Computed values

With DFT (LDA), we obtain for V_{Ge}⁰ (site 8 of 11) in Ge11Si5 in Cm (48-atom cell, Ge-rich) (remark: doubtful: it includes the strain energy of another functional's geometry) an energy of formation of 2.52 eV. Calculations on Y_{Pt}⁰ in Y2PtAg in P4/mmm (32-atom cell, from the pure elements) with r2SCAN+SOC (remark: doubtful: it includes the strain energy of another functional's geometry) yield an energy of formation of 3.44 eV. Calculations on a neutral Ga-on-In antisite (site 5 of 5) in In5GaNAs5 in P1 (24-atom cell, from the pure elements) with hybrid DFT (HSE06) yield an energy of formation of -0.37 eV. With hybrid DFT (HSE06), we obtain for Vac_{Zn}⁰ (site 2 of 2) in TiVZn6 in P-6m2 (24-atom cell, from the pure elements) (remark: doubtful: it includes the strain energy of another functional's geometry) an energy of formation of -0.56 eV. With DFT (r2SCAN), we obtain for V_{Nb}⁰ in Nb2PtSi2 in P4/mbm (30-atom cell, from the pure elements) an energy of formation of 1.44 eV. With hybrid DFT (HSE06), we obtain for V_{B}⁰ (site 1 of 3) in CrB2 in P63/mmc (48-atom cell, B-rich) (remark: doubtful: it includes the strain energy of another functional's geometry) an energy of formation of 1.54 eV. Calculations on V_{Ag}⁰ in YAgS2 in Pnma (32-atom cell, from the pure elements) with DFT-PBEsol yield an energy of formation of 1.10 eV. With DFT-PBEsol, we obtain for Al_{Ca}⁰ (12-fold site) in Ca3Ga4Al2 in C2/m (27-atom cell, from the pure elements) an energy of formation of 2.46 eV. Calculations on Sc_{Tl}⁰ in Na2ScTlCl6 in R3 (40-atom cell, from the pure elements) with mBEEF (remark: doubtful: it includes the strain energy of another functional's geometry) yield an energy of formation of 0.37 eV. Calculations on a neutral Mn vacancy in CaMn4Al8 in I4/mmm (26-atom cell, from the pure elements) with DFT (r2SCAN) (remark: doubtful: it includes the strain energy of another functional's geometry) yield an energy of formation of -0.59 eV. Calculations on V_{Sr}⁰ in Sr2Pd3AgBi4 in P-4m2 (30-atom cell, from the pure elements) with vdW-DF2 (remark: doubtful: it includes the strain energy of another functional's geometry) yield an energy of formation of 2.70 eV. With DFT-PBEsol, we obtain for V_{C}⁰ (next to 6 Mo) in CrMo3C2N2 in P3m1 (32-atom cell, from the pure elements) an energy of formation of 1.79 eV. With rev-vdW-DF2, we obtain for V_{Ta}⁰ in TaWSe4 in P-6m2 (24-atom cell, from the pure elements) an energy of formation of 3.73 eV. Calculations on V_{S}⁰ (site 3 of 3) in Ba6PtS5 in C2/m (36-atom cell, from the pure elements) with MACE-MPA-0+D3(BJ) (machine-learned potential) yield an energy of formation of 4.48 eV. With PET-OMat-S (machine-learned potential), we obtain for V_{Au}⁰ (next to 8 Au, 2 Hf and 4 Zr) in HfZrAu2 in P4mm (32-atom cell, from the pure elements) an energy of formation of 1.79 eV. Calculations on He_{i}⁰ in Y2HfP3 in P-3m1 (24-atom cell, from the pure elements) with DFT-PBEsol yield an energy of formation of 2.25 eV. With DFT-PBEsol, we obtain for H_{i}⁰ in Sc2PBi in R-3m (28-atom cell, from the pure elements) an energy of formation of 0.39 eV. Calculations on V_{O}⁰ (next to 2 Ni and 1 U) in β-UNiO4 (24-atom cell, from the pure elements) with TM (remark: doubtful: it includes the strain energy of another functional's geometry) yield an energy of formation of 3.84 eV. Calculations on Cr_{Pt}⁰ (site 3 of 5) in MoCrPt14 in P4/mmm (32-atom cell, from the pure elements) with DFT (r2SCAN) yield an energy of formation of -0.82 eV. With vdW-DF2, we obtain for V_{Mo}⁰ (next to 2 Mo, 4 Nb and 2 Ta) in TaNb2Mo5 in I4/mmm (32-atom cell, from the pure elements) (remark: doubtful: it includes the strain energy of another functional's geometry) an energy of formation of 2.27 eV. With vdW-DF2, we obtain for V_{Zn}⁰ in ZnTiF6 in P-31c (48-atom cell, from the pure elements) (remark: doubtful: it includes the strain energy of another functional's geometry) an energy of formation of 9.32 eV. Calculations on F_{i}⁰ in CdZnO2 in Cmmm (32-atom cell, from the pure elements) with DFT (r2SCAN) yield an energy of formation of -1.49 eV. Calculations on Ti_{Al}⁰ in Ti3Cu2Al in P4/mmm (24-atom cell, from the pure elements) with hybrid DFT (HSE06) (remark: doubtful: it includes the strain energy of another functional's geometry) yield an energy of formation of 0.91 eV. With DFT (LDA), we obtain for V_{As}⁰ in Ca5As4P4 in C2/m (26-atom cell, from the pure elements) (remark: doubtful: it includes the strain energy of another functional's geometry) an energy of formation of 1.86 eV. With optB86b-vdW, we obtain for V_{Br}⁰ (site 2 of 2) in CsNaPb2Br6 in R3 (30-atom cell, from the pure elements) (remark: doubtful: it includes the strain energy of another functional's geometry) an energy of formation of 3.28 eV. With hybrid DFT (HSE06), we obtain for Bi_{In}⁰ in MgIn2Bi in P4/mmm (32-atom cell, from the pure elements) (remark: doubtful: it includes the strain energy of another functional's geometry) an energy of formation of 0.17 eV. With DFT-PBEsol, we obtain for a neutral La vacancy in La2RhNi8Al in Cmmm (36-atom cell, from the pure elements) an energy of formation of 4.85 eV. Calculations on a neutral Pt vacancy (site 4 of 5) in Pt12Pd3Ga in P4/mmm (32-atom cell, from the pure elements) with vdW-DF2 (remark: doubtful: it includes the strain energy of another functional's geometry) yield an energy of formation of -0.83 eV. Calculations on V_{Sr}⁰ in SrTiPd6 in P4/mmm (32-atom cell, from the pure elements) with DFT (r2SCAN) yield an energy of formation of 3.08 eV. With DFT (LDA), we obtain for Ga_{Y}⁰ in Mg3Y3CuZnGa in P3 (27-atom cell, from the pure elements) (remark: doubtful: it includes the strain energy of another functional's geometry) an energy of formation of 1.70 eV. Calculations on As_{In}⁰ (site 3 of 6) in In6AlAs6Sb in R3m (42-atom cell, from the pure elements) with r2SCAN+rVV10 (remark: doubtful: it includes the strain energy of another functional's geometry) yield an energy of formation of 1.33 eV. Calculations on a neutral Ni vacancy (next to 3 Mo, 2 Ni and 5 Si) in MoNi2Si3 in Pmc21 (24-atom cell, from the pure elements) with OFR2 (remark: doubtful: it includes the strain energy of another functional's geometry) yield an energy of formation of 2.07 eV.